[r²SCAN+rVV10] C10HgMn2O10 in P-1: lowest zone-centre optic mode frequency (negative when imaginary) = 49.66 cm⁻¹
[HSE06] InTi4C2O in P-6m2: lowest zone-centre optic mode frequency (negative when imaginary) = 85.01 cm⁻¹
[PET-MAD-S 1.6 (machine-learned potential)] sodium silver aluminum hydride NaAg2AlH6 in Fm-3m: lowest zone-centre optic mode frequency (negative when imaginary) = -895.3 cm⁻¹
[MACE-MPA-0 (machine-learned potential)] Fe3AlN4 in R3m: lowest zone-centre optic mode frequency (negative when imaginary) = 74.65 cm⁻¹
[EAM (force field)] Co-Ni compound Co3Ni8 in C2/m: lowest zone-centre optic mode frequency (negative when imaginary) = 99.43 cm⁻¹
[EAM (force field)] Fe-Ni-Ag compound FeNi8Ag2 in C2/m: lowest zone-centre optic mode frequency (negative when imaginary) = 95.45 cm⁻¹
[PBEsol] In3Sb2As in I-4m2: lowest zone-centre optic mode frequency (negative when imaginary) = 36.21 cm⁻¹
[PET-OMat-S (machine-learned potential)] Ti-Co-Cu-Ni compound TiCoCuNi in F-43m: lowest zone-centre optic mode frequency (negative when imaginary) = 131.1 cm⁻¹
[Stillinger-Weber (force field)] ZnHg2Se2Te in I-4m2: lowest zone-centre optic mode frequency (negative when imaginary) = 47.40 cm⁻¹
[HSEsol] Sc-Rh-Tl-Al compound Sc2Rh4TlAl in P4/mmm: lowest zone-centre optic mode frequency (negative when imaginary) = 115.0 cm⁻¹
[MACE-MPA-0 (machine-learned potential)] molybdenum zirconium nitride MoZr2N in Immm: lowest zone-centre optic mode frequency (negative when imaginary) = 107.3 cm⁻¹
[MEAM (force field)] Co2FeNi3 in P4/mmm: lowest zone-centre optic mode frequency (negative when imaginary) = 92.05 cm⁻¹
[SevenNet-l3i5+D3(BJ) (machine-learned potential)] Ba2SiOSe3 in P21/m: lowest zone-centre optic mode frequency (negative when imaginary) = -63.82 cm⁻¹
[PET-OMat-S (machine-learned potential)] Nb-V-Fe compound Nb3V3Fe2 in C2/m: lowest zone-centre optic mode frequency (negative when imaginary) = 89.98 cm⁻¹
[PBEsol] Mo-Ir-Cu compound MoIrCu4 in F-43m: lowest zone-centre optic mode frequency (negative when imaginary) = 94.18 cm⁻¹
[PET-OMAD-S (machine-learned potential)] Ga2Al2BP5 in R3m: lowest zone-centre optic mode frequency (negative when imaginary) = 56.08 cm⁻¹
[PBEsol] rubidium cadmium lead telluride Rb2CdPbTe4 in I-42m: lowest zone-centre optic mode frequency (negative when imaginary) = 26.75 cm⁻¹
[MACE-MPA-0 (machine-learned potential)] MnAg2Sr2O2Se2 in I4/mmm: lowest zone-centre optic mode frequency (negative when imaginary) = 37.57 cm⁻¹
[rVV10] C7H3F2Sb in P21/m: lowest zone-centre optic mode frequency (negative when imaginary) = -39.30 cm⁻¹
[rVV10] C4H8N2OS in P21/c, at 4 GPa (remark: doubtful: the cell isn't fully relaxed): lowest zone-centre optic mode frequency (negative when imaginary) = 67.57 cm⁻¹
[SG4] ZnAl4As4Te in R3m: lowest zone-centre optic mode frequency (negative when imaginary) = 36.29 cm⁻¹
[MACE-MPA-0 (machine-learned potential)] Ti-Ni-Cu compound TiNi5Cu10 in Cmmm: lowest zone-centre optic mode frequency (negative when imaginary) = 102.7 cm⁻¹
[MACE-MPA-0 (machine-learned potential)] Cr-Co compound Cr5Co in Cmmm (remark: not the ground state): lowest zone-centre optic mode frequency (negative when imaginary) = 118.7 cm⁻¹
[SevenNet-l3i5 (machine-learned potential)] barium aluminum titanium oxide BaAl2Ti2O8 in P-3: lowest zone-centre optic mode frequency (negative when imaginary) = 81.10 cm⁻¹